{"formula": "TiSc4O4Se4", "sg": "C2/m", "xc": "HSE06", "computed least direct gap [eV]": 0.79, "computed band gap with spin-orbit coupling [eV]": 0.63, "computed least direct gap with spin-orbit coupling [eV]": 0.73}
{"formula": "potassium lead yttrium bromide KPb2YBr8", "sg": "P2/m", "xc": "r2SCAN+rVV10", "mean electron effective mass [m_e]": 0.72}